compound  symmetry  system  method  remark  result
tetragonal Ni2YbP2 (100) surface  I4/mmm  film thickness 7.7 Å  DFT-HSE06  doubtful: it includes the strain energy of another functional's geometry  surface energy γ 1.37 J/m^2
monoclinic CoRuSi2 (001) surface  P21  film thickness 9.2 Å  DFT-PBEsol  -  density of states within about 0.2 eV of the Fermi energy 0.475 states/eV per atom; maximum local spin moment 0.000 μB
CsTaSBr4  C2  -  SCAN+rVV10  -  m_h* (harmonic average over directions) 1.512 m_0
BaPtAs2O8  C2/m  neutral Ar interstitial, 36-atom cell, from the pure elements  MS1  doubtful: it includes the strain energy of another functional's geometry  E_form 2.13 eV
Cu3Au-type Ir3Ti  -  -  HISS  -  computed band-gap energy 0.00 eV
δ-SnAu  -  palladium incorporated on the tin sublattice, 12.5% Pd doping  DFT-PBEsol  -  density of states within about 0.4 eV of the Fermi energy 0.390 states/eV per atom
InCdSbSe  -  (11-20)-oriented film, thickness ≈ 9 Å, indices referred to the ordered cell, P substituted for the outermost Sb  mTASK  -  computed minimum direct band gap 2.102 eV
delta-Pd2Al3  P-3m1  Ti substituting for Pd, 1 in 18  MS-PBEl  doubtful: it includes the strain energy of another functional's geometry  substitution energy 3.17 eV
tetragonal Rh4Cr3 (100) surface  I4/mmm  film thickness 5.3 Å  r2SCAN+rVV10  doubtful: the cells may differ in a second way, such as a distortion that only some of them made, so their differences needn't come from the stated change  density of states within about 0.2 eV of the Fermi energy 1.112 states/eV per atom
trigonal SnRhLu  P31m  neutral missing lutetium atom, 27-site supercell  BEEF-vdW  -  density of states within about 0.4 eV of the Fermi energy 0.574 states/eV per atom
monoclinic HgCd5Se6  Cm  zinc incorporated on the cadmium sublattice (site 4 of 5), 1 in every 15 substituted  DFT-HSE06  -  computed width of the largest electronic gap close to E_F 1.229 eV; computed electronic gap between occupied and empty levels 1.229 eV
monoclinic AlCuAg2  P2/m  neutral interstitial carbon atom, 32-site supercell  MS-B86bl  -  density of states within about 0.4 eV of the Fermi energy 0.274 states/eV per atom
tetragonal Al5Y4La (101) surface  P4/mmm  film thickness 10.6 Å  rev-vdW-DF2  -  density of states within about 0.2 eV of the Fermi energy 0.781 states/eV per atom
tetragonal SnRhIrHf  I-4m2  -  DFT (LDA)  doubtful: the average over energy may be far from the value at the Fermi level itself, and can even change the other way  density of states within about 0.4 eV of the Fermi energy 0.534 states/eV per atom
ReFeP  Pnma  (010) surface, 7.5 Å film  DFT-HSE06  doubtful: it includes the strain energy of another functional's geometry  surface energy γ 2.22 J/m^2
Heusler AlCo2Nb  Fm-3m  tin incorporated on the niobium sublattice, 1 in every 8 substituted  PBEsol+DMFT  -  maximum long-time d-shell magnetic moment in the paramagnetic phase 0.603 μB; maximum instantaneous local moment of a d shell 1.708 μB